Computed values

Crystal, Symmetry, Case, Functional, E_form of the lowest-energy stoichiometric antisite pair [eV]
LuSc3Mn4Si4, Pm, -, DFT-r2SCAN, 0.00
calcium aluminum arsenide CaAl2As2, "R-3m, #166", -, DFT-r2SCAN, 3.66
AuCd2 intermetallic, "Fm-3m, #225", -, DFT-r2SCAN, 1.12
barium indium arsenide Ba3InAs3, "Pnma, #62", -, r²SCAN+rVV10, 2.55
wurtzite-kesterite ZnCu2SiS4, -, -, DFT-HSE06, 0.29
Fe2Co2Al7 intermetallic, "R-3m, #166", elements: metals, DFT-r2SCAN, -0.15
Fe5Ni intermetallic, "Cmmm, #65", -, DFT-r2SCAN, 0.02
Ca2CdN2, I4/mmm, -, DFT-r2SCAN, 2.73
palladium rhodium selenide PdRh2Se4, "Fd-3m, #227", -, DFT-r2SCAN, 0.57
NiAs-type PbNi, -, -, DFT-r2SCAN, 3.07
Ni2MnGa intermetallic, "I4/mmm, #139", -, DFT-r2SCAN, 0.71
Cd2Mg2Te3Se, "C2, #5", -, r²SCAN+rVV10, 0.00